Within EAM (force field), Ag3Ni (P4/mmm) (under uniaxial strain of -1.5% in the [110] direction) is found to have an E_strain of 0.667 meV per atom and a uniaxial stress (+ tensile, − compressive) of -0.878 GPa.
NiPtCo2Si4 (Pm) (+2% (010) biaxial strain, out-of-plane dimension fixed) was studied in PET-OMat-S (machine-learned potential), where its E_strain equals 12.47 meV per atom and its ⟨σ∥⟩ (tension positive) equals 7.449 GPa.
hexagonal delafossite CuScO2 (biaxial ε∥ = +2.4%, (10-10) plane) was studied in PBEsol, where its E_strain equals 14.51 meV per atom and its ⟨σ∥⟩ (tension positive) equals 7.486 GPa.
SnTiSr2O6 (P4/m) (biaxial ε∥ = -2.25%, (110) plane) was studied in rigid-ion Morse (force field) (remark: doubtful), where its E_strain equals 12.52 meV per atom and its ⟨σ∥⟩ (tension positive) equals -7.296 GPa.